Relaxed structures from a DFT study of As on Y's site in YAl3N4 (Cm)

They can include metastable forms and reference structures, such as a clean host or a free molecule. Learned potentials proposed many of the starting structures, and made any amorphous part.

A periodic cell (54 Al, 72 N and 18 Y atoms), relaxed in r2SCAN with forces of up to 0.14 eV/Å left:
144
Lattice="-6.4205 -3.2708 -10.0826 -5.9223 -11.4476 0.0128 -11.8446 6.5415 0.0256" pbc="T T T"
Y -12.275 -11.436 -10.054
Y -18.275 -6.545 -10.055
Y -18.252 -3.278 -10.051
Y -18.196 -0.024 -10.027
N -12.204 -13.126 -8.77
N -12.194 -3.278 -8.764
N -12.191 -9.78 -8.741
N -18.13 -8.177 -8.712
N -12.194 -6.512 -8.744
N -18.137 -4.912 -8.697
N -18.113 -1.659 -8.682
N -12.186 -0.023 -8.737
N -18.119 1.652 -8.722
N -15.466 -9.798 -8.627
N -21.362 -8.185 -8.586
N -9.52 -8.176 -8.61
N -15.457 -6.535 -8.617
N -21.39 -4.911 -8.599
N -9.501 -4.924 -8.581
N -15.449 -3.278 -8.616
N -9.518 -1.64 -8.603
N -15.454 -0.009 -8.617
Al -10.496 -9.803 -7.986
Al -16.421 -8.17 -7.987
Al -22.347 -6.564 -7.977
Al -10.501 -6.549 -7.978
Al -16.42 -4.909 -7.978
Al -10.5 -3.277 -7.999
Al -16.398 -1.65 -7.965
Al -10.484 0.006 -7.967
Al -16.406 1.64 -7.978
Al -13.695 -9.8 -7.654
Al -19.605 -8.185 -7.596
Al -13.683 -6.534 -7.637
Al -19.621 -4.91 -7.589
Al -7.733 -4.913 -7.606
Al -13.67 -3.276 -7.634
Al -19.604 -1.641 -7.589
Al -7.749 -1.644 -7.642
Al -13.674 -0.011 -7.63
N -13.588 -11.441 -6.731
N -13.564 -8.171 -6.652
N -19.511 -6.55 -6.597
N -7.616 -6.545 -6.631
N -13.561 -4.908 -6.64
N -19.503 -3.271 -6.589
N -7.632 -3.271 -6.644
N -13.549 -1.642 -6.646
N -13.549 1.617 -6.636
N -5.168 -1.633 -6.169
N -11.078 -9.816 -6.139
N -16.997 -8.175 -6.124
N -11.055 -6.55 -6.118
N -16.993 -4.911 -6.107
N -11.077 -3.281 -6.145
N -16.96 -1.64 -6.096
N -11.025 -0.003 -6.108
N -16.968 1.639 -6.108
Al -12.013 -11.444 -5.638
Al -11.956 -8.186 -5.616
Al -17.879 -6.55 -5.602
Al -11.951 -4.916 -5.612
Al -17.864 -3.266 -5.593
Al -6.027 -3.266 -5.62
Al -11.929 -1.63 -5.612
Al -17.847 -0.002 -5.582
Al -11.929 1.621 -5.606
Y -9.158 -3.303 -5.058
Y -9.179 -9.825 -5.016
Y -15.072 -8.153 -5.045
Y -9.121 -6.563 -5.024
Y -15.058 -4.907 -5.026
Y -15.026 -1.637 -5.013
Y -3.269 -1.625 -5.042
Y -9.044 -0.004 -5.004
Y -15.034 1.651 -5.016
N -6.64 -0.007 -3.808
N -8.821 -11.456 -3.72
N -8.951 -8.197 -3.668
N -14.881 -6.534 -3.672
N -8.978 -4.923 -3.688
N -14.89 -3.283 -3.674
N -9.061 -1.696 -3.706
N -14.904 0.01 -3.678
N -9.052 1.686 -3.708
N -14.885 3.294 -3.661
N -12.219 -8.194 -3.563
N -6.301 -6.536 -3.57
N -12.223 -4.914 -3.569
N -6.3 -3.261 -3.571
N -12.262 -1.641 -3.57
N -12.255 1.636 -3.564
N -18.091 -6.561 -3.542
N -18.092 -3.258 -3.537
Al -18.969 -4.911 -3
Al -7.273 -4.895 -2.954
Al -7.327 -1.611 -3.015
Al -7.318 1.603 -3.014
Al -7.245 -8.175 -2.935
Al -13.181 -6.553 -2.938
Al -13.192 -3.286 -2.935
Al -13.202 -0.001 -2.933
Al -13.179 3.272 -2.924
Al -10.452 -8.185 -2.578
Al -16.348 -6.557 -2.554
Al -10.463 -4.913 -2.58
Al -16.35 -3.264 -2.551
Al -4.53 -3.266 -2.587
Al -10.507 -1.649 -2.59
Al -16.379 0.008 -2.567
Al -10.497 1.639 -2.591
Al -3.798 -0.006 -2.178
N -10.332 -6.551 -1.597
N -16.282 -4.912 -1.561
N -4.397 -4.901 -1.602
N -10.369 -3.282 -1.589
N -16.243 -1.626 -1.587
N -10.364 -0.003 -1.607
N -10.333 3.264 -1.589
N -10.243 -9.777 -1.536
N -4.323 -1.678 -1.537
N -7.783 -8.138 -1.05
N -13.756 -6.548 -1.064
N -7.843 -4.886 -1.088
N -13.776 -3.285 -1.066
N -7.864 -1.631 -1.121
N -13.754 -0.011 -1.062
N -2.059 -0.006 -1.136
N -7.842 1.62 -1.115
N -13.703 3.234 -1.034
Al -8.719 -6.516 -0.565
Al -8.745 -3.26 -0.586
Al -14.64 -1.64 -0.553
Al -8.74 -0.001 -0.597
Al -8.715 3.256 -0.582
Al -14.658 -4.919 -0.535
Al -2.773 -1.758 -0.451
Al -14.634 1.616 -0.539
Al -8.693 -9.697 -0.449
Y -11.823 -6.543 0.026
Y -5.913 -4.885 -0.006
Y -5.936 -1.627 -0.047
Y -0.075 -0.02 -0.047
Y -5.913 1.627 -0.034

A periodic cell (27 Al, 1 As, 36 N and 8 Y atoms, charge -1, atomic moments summing to 0.6 μB), relaxed in r2SCAN with forces of up to 0.21 eV/Å left:
72
Lattice="0 -9.8123 0 9.1326 0 5.0285 -8.6343 -4.9061 5.0669" pbc="T T T"
Y 0.045 -3.163 0.049
As 0.113 -0.354 0.249
N 0.174 -8.556 1.244
N 0.163 -4.959 1.255
N 0.213 -1.67 1.639
Al 1.904 -8.307 2.071
Al 1.849 -4.924 2.066
Al 1.963 -1.633 2.178
Al -1.316 -8.304 2.422
Al -1.297 -4.938 2.411
Al -1.368 -1.655 2.534
N -1.142 -6.62 3.336
N 4.738 -4.892 3.444
N 4.776 -1.636 3.449
N -1.222 -9.849 3.525
N 4.713 -8.14 3.455
N -1.198 -3.336 3.464
N 1.291 -8.217 3.915
N 1.302 -4.921 3.936
N -4.626 -13.065 3.987
N -4.631 -9.799 3.993
N -4.608 -6.525 3.985
N 1.36 -11.46 4.065
Al 0.43 -6.568 4.435
Al -5.519 -11.442 4.479
Al 0.419 -9.841 4.515
Al -5.507 -8.15 4.489
Al 6.347 -8.16 4.461
Al -5.58 -4.899 4.488
Al 6.372 -4.88 4.473
Al 0.425 -3.275 4.493
Al 6.416 -1.563 4.466
Y 3.207 -8.161 5.045
Y -2.635 -6.528 5.01
Y -2.703 -13.072 5.074
Y -8.596 -11.631 5.079
Y 3.308 -11.393 5.072
Y -2.724 -9.792 5.11
Y 3.227 -4.871 5.062
N -2.555 -11.438 6.437
N 3.374 -9.762 6.426
N -2.534 -8.132 6.408
N 3.38 -6.53 6.382
N -2.506 -4.909 6.363
N 3.4 -3.221 6.38
N -5.848 -11.489 6.522
N 0.117 -9.785 6.536
N -5.789 -8.188 6.543
N 6.051 -8.177 6.518
N 0.131 -6.53 6.48
N 6.045 -4.899 6.511
N 0.118 -3.233 6.501
N 6.054 -1.621 6.544
N -5.688 -4.94 6.601
Al 5.075 -6.534 7.135
Al 5.079 -3.265 7.149
Al -0.839 -11.429 7.165
Al 5.077 -9.79 7.154
Al -0.829 -8.14 7.159
Al -0.808 -4.87 7.176
Al -4.047 -11.439 7.533
Al 1.881 -9.771 7.529
Al -4.002 -8.157 7.532
Al 1.882 -6.478 7.508
Al 1.885 -3.226 7.475
Al -3.924 -4.897 7.552
N 2.045 -4.82 8.37
N 1.995 -11.411 8.487
N 2.007 -8.131 8.498
N -1.505 -14.633 8.936
N -1.383 -11.419 9.04
N -1.38 -8.149 9.033

A periodic cell (27 Al, 1 As, 36 N and 8 Y atoms, charge -1, net moment 1 μB), relaxed in HSE06 with forces of up to 0.10 eV/Å left:
72
Lattice="0 -9.8123 0 9.1326 0 5.0285 -8.6343 -4.9061 5.0669" pbc="T T T"
As -0.313 -9.81 0.384
N 0.14 -4.904 1.218
N 0.238 -8.343 1.374
N 0.237 -1.466 1.376
Al 1.832 -4.904 2.022
Al 1.974 -8.246 2.091
Al 1.973 -1.562 2.091
Al -1.344 -11.385 2.418
Al -1.344 -8.24 2.417
Al -1.319 -4.907 2.378
N -1.179 -6.561 3.346
N -1.179 -3.252 3.347
N 4.644 -8.106 3.431
N 4.729 -4.908 3.404
N 4.645 -1.71 3.432
N -1.232 -9.813 3.488
N -4.654 -6.541 3.949
N 1.284 -4.903 3.896
N -4.654 -3.264 3.95
N -4.632 -9.808 3.958
N 1.305 -8.184 3.95
N 1.304 -1.623 3.951
Al -5.531 -11.447 4.449
Al -5.531 -8.172 4.449
Al 6.283 -8.17 4.425
Al 0.408 -6.548 4.425
Al 6.351 -4.904 4.438
Al 0.407 -3.26 4.426
Al 6.284 -1.638 4.425
Al 0.403 -9.81 4.474
Al -5.586 -4.904 4.53
Y -2.7 -6.57 4.96
Y 3.213 -4.906 4.999
Y -2.701 -3.246 4.963
Y -8.596 -11.57 5.063
Y 3.202 -11.451 5.064
Y -2.724 -9.814 5.083
Y 3.202 -8.168 5.063
Y -8.597 -8.049 5.063
N -2.541 -4.91 6.206
N -2.565 -11.474 6.388
N 3.349 -9.81 6.395
N -2.565 -8.153 6.387
N 3.326 -6.511 6.374
N 3.326 -3.298 6.374
N -5.831 -11.442 6.486
N 0.094 -9.811 6.506
N -5.832 -8.177 6.488
N 6.001 -8.162 6.491
N 0.101 -6.538 6.477
N 6.015 -4.903 6.478
N 0.102 -3.272 6.479
N 6.004 -1.646 6.492
N -5.694 -4.904 6.557
Al -0.856 -11.466 7.13
Al 5.058 -9.81 7.116
Al -0.857 -8.157 7.129
Al 5.031 -6.524 7.112
Al -0.882 -4.905 7.091
Al 5.031 -3.284 7.113
Al -4.059 -11.44 7.484
Al 1.856 -9.813 7.497
Al -4.058 -8.187 7.484
Al 1.854 -6.492 7.521
Al 1.854 -3.321 7.523
Al -3.759 -4.908 7.613
N 1.98 -11.449 8.465
N 1.98 -8.176 8.465
N 1.967 -4.907 8.524
N -1.863 -4.903 8.723
N -1.394 -11.457 9.013
N -1.394 -8.162 9.012

A periodic cell (27 Al, 1 As, 36 N and 8 Y atoms, charge -2), relaxed in HSE06:
72
Lattice="0 -9.8123 0 9.1326 0 5.0285 -8.6343 -4.9061 5.0669" pbc="T T T"
N 0.146 -4.905 1.283
N 0.229 -8.383 1.368
N 0.228 -1.447 1.392
Al 1.839 -4.904 2.109
Al 1.891 -8.269 2.219
Al 1.893 -1.549 2.226
N 2.941 -9.813 2.434
Al -1.355 -4.908 2.403
Al -1.306 -11.391 2.472
Al -1.304 -8.244 2.463
Al 4.826 -9.814 2.68
N -1.235 -6.545 3.387
N -1.241 -3.275 3.398
N -1.236 -9.814 3.51
N 4.864 -8.065 3.497
N 4.694 -4.907 3.48
N 4.866 -1.748 3.499
N 7.064 -9.808 3.888
N -4.651 -6.534 3.916
N -4.657 -3.267 3.913
N 1.169 -11.491 4.043
N -4.676 -9.807 3.956
N 1.17 -8.132 4.035
N 1.284 -4.905 3.982
Al -5.7 -4.904 4.068
Al -5.546 -11.466 4.455
Al 0.362 -9.811 4.54
Al 6.416 -8.178 4.503
Al -5.544 -8.148 4.456
Al 0.347 -6.523 4.489
Al 6.35 -4.903 4.472
Al 0.346 -3.288 4.495
Al 6.418 -1.628 4.504
Y 3.208 -11.353 4.872
Y 3.207 -8.259 4.871
Y -2.732 -6.533 5.047
Y -8.572 -11.566 5.098
Y -2.764 -9.81 5.058
Y -8.573 -8.055 5.098
Y -2.742 -3.28 5.053
As -8.089 -4.926 5.234
Y 3.204 -4.902 5.179
N 3.363 -9.807 6.35
N 3.418 -6.72 6.277
N 3.417 -3.085 6.271
N -2.58 -11.437 6.391
N -2.58 -8.185 6.391
N -2.543 -4.908 6.369
N -5.837 -11.474 6.549
N 0.09 -9.808 6.541
N 6.099 -8.2 6.538
N 0.034 -6.576 6.475
N 5.993 -4.904 6.477
N 0.036 -3.23 6.479
N 6.101 -1.611 6.542
N -5.834 -8.149 6.554
Al 5.061 -9.809 7.099
Al 5.077 -6.608 7.076
Al 5.074 -3.199 7.076
Al -0.874 -11.435 7.154
Al -0.875 -8.183 7.154
Al -0.829 -4.903 7.214
Al 1.844 -6.62 7.317
Al 1.845 -3.185 7.315
Al 1.887 -9.809 7.478
Al -4.022 -11.431 7.555
Al -4.022 -8.194 7.556
N 2.105 -4.901 7.818
N 1.975 -11.45 8.461
N 1.977 -8.168 8.463
N -1.343 -11.414 9.043
N -1.343 -8.203 9.042

A periodic cell (27 Al, 1 As, 36 N and 8 Y atoms, charge -1, net moment 1 μB), relaxed in DD-RSH-CAM with forces of up to 0.19 eV/Å left:
72
Lattice="0 -9.8123 0 9.1326 0 5.0285 -8.6343 -4.9061 5.0669" pbc="T T T"
As -0.299 -9.81 0.399
N 0.139 -4.904 1.218
N 0.235 -8.342 1.377
N 0.234 -1.467 1.379
Al 1.829 -4.903 2.021
Al 1.969 -8.246 2.09
Al 1.969 -1.562 2.09
Al -1.343 -11.386 2.422
Al -1.344 -8.239 2.42
Al -1.316 -4.907 2.38
N -1.177 -6.561 3.349
N 4.648 -8.104 3.431
N 4.73 -4.908 3.405
N -1.177 -3.252 3.35
N 4.649 -1.712 3.432
N -1.228 -9.813 3.488
N -4.652 -6.543 3.949
N 1.284 -4.903 3.896
N -4.652 -3.262 3.95
N -4.633 -9.808 3.958
N 1.305 -8.185 3.95
N 1.304 -1.623 3.951
Al -5.531 -11.446 4.447
Al -5.531 -8.172 4.447
Al 6.284 -8.171 4.42
Al 0.408 -6.548 4.423
Al 6.348 -4.904 4.435
Al 0.406 -3.259 4.423
Al 6.285 -1.636 4.42
Al 0.403 -9.81 4.472
Al -5.584 -4.904 4.525
Y -2.701 -6.57 4.961
Y 3.213 -4.906 5
Y -2.701 -3.246 4.965
Y -8.597 -11.571 5.061
Y 3.203 -11.45 5.061
Y -2.724 -9.813 5.079
Y 3.203 -8.169 5.06
Y -8.598 -8.049 5.061
N -2.544 -4.91 6.206
N -2.567 -11.472 6.386
N 3.348 -9.81 6.392
N -2.567 -8.156 6.385
N 3.327 -6.515 6.37
N 3.327 -3.295 6.37
N -5.833 -11.442 6.489
N 0.093 -9.811 6.509
N -5.833 -8.177 6.492
N 5.999 -8.162 6.495
N 0.098 -6.538 6.481
N 6.013 -4.903 6.483
N 0.1 -3.272 6.483
N 6.002 -1.646 6.496
N -5.702 -4.904 6.557
Al -0.861 -11.466 7.128
Al 5.053 -9.81 7.116
Al -0.861 -8.157 7.128
Al 5.027 -6.525 7.112
Al -0.888 -4.905 7.092
Al 5.027 -3.282 7.113
Al -4.055 -11.44 7.486
Al 1.86 -9.812 7.498
Al -4.054 -8.187 7.486
Al 1.859 -6.495 7.519
Al 1.859 -3.319 7.521
Al -3.752 -4.908 7.616
N 1.983 -11.449 8.467
N 1.983 -8.176 8.468
N 1.983 -4.907 8.511
N -1.871 -4.903 8.719
N -1.394 -11.456 9.012
N -1.394 -8.163 9.012

A periodic cell (27 Al, 1 As, 36 N and 8 Y atoms, charge -2), relaxed in DD-RSH-CAM with forces of up to 0.13 eV/Å left:
72
Lattice="0 -9.8123 0 9.1326 0 5.0285 -8.6343 -4.9061 5.0669" pbc="T T T"
N 0.144 -4.904 1.279
N 0.233 -8.381 1.378
N 0.232 -1.448 1.4
Al 1.834 -4.904 2.107
Al 1.891 -8.27 2.23
Al 1.893 -1.547 2.237
Al -1.35 -4.908 2.405
Al -1.305 -11.39 2.474
N 2.936 -9.813 2.454
Al -1.303 -8.244 2.465
Al 4.82 -9.814 2.684
N -1.232 -6.544 3.39
N -1.237 -3.275 3.4
N -1.232 -9.814 3.51
N 4.859 -8.064 3.497
N 4.702 -4.907 3.48
N 4.862 -1.749 3.499
N -4.65 -6.537 3.909
N -4.656 -3.265 3.906
N 1.169 -11.492 4.048
N -4.673 -9.807 3.957
N 1.17 -8.131 4.041
N 1.283 -4.905 3.982
Al -5.694 -4.904 4.051
Al -5.547 -11.466 4.448
Al -5.544 -8.148 4.449
Al 0.361 -9.811 4.54
Al 6.411 -8.178 4.495
Al 0.347 -6.524 4.488
Al 6.354 -4.903 4.468
Al 0.346 -3.287 4.494
Al 6.413 -1.628 4.496
Y 3.207 -11.35 4.875
Y 3.205 -8.264 4.875
Y -2.734 -6.533 5.046
Y -8.571 -11.571 5.097
Y -2.762 -9.81 5.059
Y -8.573 -8.05 5.097
Y -2.744 -3.281 5.051
Y 3.206 -4.902 5.175
As -8.095 -4.925 5.262
N 3.417 -6.718 6.272
N 3.417 -3.087 6.268
N -2.579 -11.438 6.388
N 3.366 -9.808 6.352
N -2.579 -8.185 6.39
N -2.556 -4.908 6.367
N 0.089 -9.808 6.542
N 6.1 -8.199 6.538
N 0.034 -6.573 6.476
N 5.996 -4.904 6.477
N 0.036 -3.233 6.481
N 6.101 -1.611 6.543
N -5.837 -11.474 6.555
N -5.834 -8.149 6.56
Al 5.061 -9.809 7.099
Al 5.074 -6.61 7.071
Al 5.072 -3.197 7.071
Al -0.875 -11.436 7.152
Al -0.875 -8.181 7.151
Al -0.843 -4.903 7.209
Al 1.848 -6.615 7.317
Al 1.85 -3.19 7.314
Al 1.891 -9.809 7.479
Al -4.014 -11.431 7.557
Al -4.014 -8.194 7.558
N 2.115 -4.901 7.812
N 1.978 -11.452 8.46
N 1.979 -8.167 8.461
N -1.591 -14.714 8.944
N -1.342 -11.416 9.04
N -1.343 -8.201 9.04
